With binary-encounter-Bethe (BEB) theory on Hartree-Fock orbitals with an ωB97M-V threshold, we obtain for gaseous TaO2(OH) (name: hydroxodioxotantalum) (remark: not checked against measurements; Hartree-Fock's electronic state may differ from DFT's) a total electron impact ionisation cross-section at 12 eV of 0.131 Å², a total electron impact ionisation cross-section at 15 eV of 0.758 Å², a total electron impact ionisation cross-section at 20 eV of 2.55 Å², a total electron impact ionisation cross-section at 30 eV of 5.18 Å², a total electron impact ionisation cross-section at 50 eV of 7.60 Å² and a total electron impact ionisation cross-section at 70 eV of 8.45 Å².